amorphous InGaZnO4 (cooled at 3 K/ps), H atom (neighbours In at 1.85 Å (which has 5 O), In at 2.04 Å (5 O); nearest O at 2.44 and 2.69 Å) at an O vacancy holding one H (charge +1; as H on metal; the missing O was bonded to 3 In; nearest metals In at 1.9 Å, In at 2.2 Å, In at 2.3 Å, Ga at 2.9 Å and Ga at 3.5 Å)
functional: DFT (r2SCAN)
remark: such values missed their lab check, which had only other elements; a learned potential made the glass
quadrupole coupling C_Q of ²H: 0.059 MHz
field-gradient asymmetry η: 0.22